Calculations on Na4Tb3YSe8 (space group R-3m) with r2SCAN+rVV10 yield an E_f of -2.0 eV/atom.
With r2SCAN meta-GGA, we obtain for Sc4Zn3Al (space group R-3m) (remark: metallic, and in good metals electrons carry most of the heat) an electronic thermal conductivity from the Wiedemann–Franz law at 300 K of 27 W m⁻¹ K⁻¹, a B/G of 1.60, a longitudinal speed of sound of 5.79 km s⁻¹, a sound velocity vT (shear mode) of 3.38 km s⁻¹, an average speed of sound of 3.75 km s⁻¹, a θD of 420 K and a minimum lattice contribution to the thermal conductivity of 0.99 W m⁻¹ K⁻¹.
Calculations on SrLuCuS3 (space group Cmcm) with r2SCAN meta-GGA yield a me* along a of 0.35 mₑ, a me*[010] of 0.82 mₑ and a me* along c of 0.96 mₑ.
With r2SCAN meta-GGA, we obtain for Cs2NpTa3O12 (space group R-3m) a 5d-projected electron count per Ta site in the occupied bands of 2.3, an occupied Ta 5d band center relative to the valence band maximum of -3.47 eV, a 2p-projected electron count per O site in the occupied bands of 4.8 and an occupied O 2p band center relative to the valence band maximum of -2.25 eV.
With r2SCAN+rVV10, we obtain for KSc3Te5 (space group C2/m) a mean atoms-in-molecules (AIM) basin volume for K of 24.6 Å^3, a mean atoms-in-molecules (AIM) basin volume for Sc of 11.8 Å^3 and a mean atoms-in-molecules (AIM) basin volume for Te of 44.7 Å^3.
Calculations on Mn2(HPO3)F2 (space group Pnma) with r2SCAN+U yield a mean atoms-in-molecules (AIM) basin volume for Mn of 10.2 Å^3, a mean atoms-in-molecules (AIM) basin volume for H of 9.0 Å^3, a mean atoms-in-molecules (AIM) basin volume for P of 3.7 Å^3, a mean atoms-in-molecules (AIM) basin volume for O of 15.4 Å^3 and a mean atoms-in-molecules (AIM) basin volume for F of 14.1 Å^3.
Calculations on Na3GdBr3Cl3 (space group R3) with r2SCAN+rVV10 yield a volume of 28 Å³ per atom.
Calculations on Au2ZnSn2 (space group P21/m) with r2SCAN meta-GGA yield a small-sphere absorption in water over the 400–700 nm range of 10 μm²/μm³ and a small-sphere absorption in water over the 700–1350 nm range of 1.9 μm²/μm³.
Calculations on Y2CuAl (space group Amm2) with r2SCAN meta-GGA yield a magnetisation μ0M of 0.076 T and a Fermi-level spin polarization of 28 %.
Calculations on LiH2PO3 (space group Pna2_1) with r2SCAN meta-GGA yield a rigidity modulus of 16.1 GPa, a Young's modulus (Y) of 41.1 GPa, a ν of 0.28, a calculated density of 2.03 g/cm^3, a bulk modulus of 30.2 GPa and an elastic anisotropy (universal index) of 0.35. Experiment gives LiH2PO3 (Pna21) a density of 2.02 g/cm³ (single crystal).
With r2SCAN+rVV10, we obtain for La2AsP (space group R-3m) a B/G of 1.61, a longitudinal speed of sound of 4.95 km s⁻¹, a sound velocity vT (shear mode) of 2.89 km s⁻¹, an average speed of sound of 3.20 km s⁻¹, a θD of 312 K and a minimum lattice contribution to the thermal conductivity of 0.64 W m⁻¹ K⁻¹.
With r2SCAN meta-GGA, we obtain for ScTiRhPt (space group F-43m) a DOS at EF of 0.95 per eV per atom.
With r2SCAN+rVV10, we obtain for KPb4S5 (space group C2/m) an E_f of -0.7 eV/atom.
Calculations on the Mössbauer hyperfine parameters of 155Gd in C5H11GdO8 (space group P2_1/m) with r2SCAN+rVV10 yield a Gd isomer shift relative to the SmPd3 source of 0.55 mm/s, a nuclear quadrupole coupling constant of gadolinium of 4.59 mm/s, an EFG Vzz (Gd) of 10.4 ×10²¹ V/m² and a ηQ(Gd) of 0.32.
With r2SCAN meta-GGA, we obtain for Li3Pa2PuSe6 (space group C2/m) an E_f of -1.6 eV/atom.
Calculations on LaRh5SnP2 (space group P4/mmm) with r2SCAN meta-GGA yield an EFG Vzz (La) of 5.20 ×10²¹ V/m², a ηQ(La) of 0.00, an abs(CQ) for La of 25.9 MHz, a highest nuclear quadrupole resonance frequency of lanthanum of 5.55 MHz, an EFG Vzz (Sn) of -6.80 ×10²¹ V/m² and a ηQ(Sn) of 0.00.
Calculations on CsMgGaF6 (space group Imma) with r2SCAN meta-GGA yield a mean atoms-in-molecules (AIM) basin volume for Cs of 36.7 Å^3, a mean atoms-in-molecules (AIM) basin volume for Mg of 4.4 Å^3, a mean atoms-in-molecules (AIM) basin volume for Ga of 6.4 Å^3 and a mean atoms-in-molecules (AIM) basin volume for F of 14.5 Å^3.
With r2SCAN+rVV10, we obtain for C18H16CdN14O2 (space group P-1) a distance to the convex hull of 238 meV per atom, a cohesive energy per atom of 4.95 eV/atom and a calculated density of 1.98 g/cm^3.
With r2SCAN meta-GGA, we obtain for Y2ZnAl2 (space group Immm) a magnetisation μ0M of 0.10 T and a Fermi-level spin polarization of 18 %.
With r2SCAN+rVV10, we obtain for FrCl4F (space group C2/m) an electron effective mass along [101] of 0.24 mₑ and a me*[010] of 19 mₑ.
Calculations on BiPdPtO6 (space group P-31c) with r2SCAN meta-GGA yield a volume of 12 Å³ per atom.
Calculations on SrCu(SO4)2 (space group P-1) with r2SCAN+U yield a net magnetization of 0.0 Bohr magnetons per atom.
With r2SCAN meta-GGA, we obtain for FeIr2Zn (space group P4/mmm) a volume dependence of the magnetic moment, ∂ln m/∂ln V of 0.25 and a bulk modulus of 245 GPa.
Calculations on Sr2ScAlO5 (space group Cmc21) with r2SCAN meta-GGA yield an E_f of -3.3 eV/atom.